First-principles data

Compound & Symmetry & System & lab value & Functional & Remark & Result \\
\hline
LuWSe2Br3 & P-3 & - & - & r2SCAN+rVV10 & - & calculated E_P at the smallest direct gap 2.98 eV \\
Ti3In & Pm-3m & - & - & DFT (r2SCAN) & - & V/N 18.7 Å³/atom \\
TiPN3 & Amm2 & - & - & DFT (r2SCAN) & - & electronic contribution to the dielectric constant 6.73; lowest zone-centre optical mode frequency 78 cm^-1; highest Γ-point phonon frequency including LO–TO splitting 1173 cm^-1 \\
MgPd2Hg & P4/mmm & - & - & DFT (r2SCAN) & - & formation energy -0.48 eV atom⁻¹ \\
RbVB2O6 & Cc & metal: Li & - & DFT (r2SCAN) & - & reductive stability limit versus lithium metal 2.92 V; Q_red (first step, Li uptake) 53 mAh/g \\
YAu2Si2 & I4/mmm & - & - & DFT (r2SCAN) & - & V/N 18.4 Å³/atom \\
LiIr3CuZn & P-6 & - & - & DFT (PBE) & - & V/N 13.7 Å³/atom \\
TcRu2RhB6 & P-6m2 & - & - & two-component LDA & - & positron lifetime in the defect-free lattice 105 ps \\
TaMoSe & P4/nmm & - & - & optB86b-vdW & - & D_calc 10.77 g/cc; formation energy with respect to competing phases 150 meV atom⁻¹; DOS(E_F) 0.61 per eV per atom \\
NaTl2VO4 & Imm2 & - & - & hybrid DFT (HSE06) & - & calculated E_gap 3.61 eV \\
Cs3Sn2Br9 & Pnma & non-spin-polarized & - & r2SCAN+rVV10 & - & V/N 35.9 Å³/atom \\
GaSi2As & R3m & - & - & DFT (r2SCAN) & - & total (electronic + ionic) dielectric constant 12.5 \\
RbSrCl3 & R-3 & - & - & r2SCAN+rVV10 & without LO-TO splitting & maximum zone-center phonon frequency (no LO-TO splitting) 199 cm^-1 \\
Na3La3Sn2S8 & R3m & - & - & r2SCAN, averaged at 300 K & - & direction-averaged hole mass 0.28 m₀ \\
Zr3O4F4 & P-6 & - & - & DFT (r2SCAN) & - & formation energy -3.78 eV atom⁻¹ \\
CaAuH & P4/nmm & - & - & DFT (r2SCAN) & - & V/N 17.3 Å³/atom \\
LiAuSn & P63/mmc & - & - & anisotropic Eliashberg theory in r2SCAN & - & Tc within anisotropic Migdal-Eliashberg theory at the r2SCAN level 1.7 K \\
Hf2B2Bi & P-6m2 & - & - & phonons alone in PBEsol, at 300 K & - & electron λ_mfp(300 K) 7.3 nm \\
LiZn2BO4 & I-42m & - & - & DFT (r2SCAN) & - & D_calc 4.64 g/cc; formation energy with respect to competing phases 32 meV atom⁻¹; cohesive energy E_c 4.83 eV atom⁻¹ \\
lanthanum tantalum oxynitride (LaTaON2) & Pmc21 & - & LaTaON2 (phase not stated): optical gap = 2.0 eV (powder, diffuse reflectance onset) & DFT (r2SCAN) & - & calculated E_gap 1.48 eV \\
RbHgCl2 & Cmmm & - & - & r2SCAN+rVV10 & - & formation energy -1.31 eV atom⁻¹ \\
CsAl2OF5 & Imma & - & - & hybrid DFT (HSE06) & - & V/N 13.3 Å³/atom \\
In2Te & P4/nmm & - & In2Te (phase not stated): density = 6.47 g/cm³ & DFT (PBEsol) & - & D_calc 6.93 g/cc; DOS(E_F) 0.28 per eV per atom \\
NaBa & Pm-3m & - & - & isotropic Eliashberg theory in PBEsol & - & superconducting critical temperature T_c from the isotropic Eliashberg equations 0.0 K \\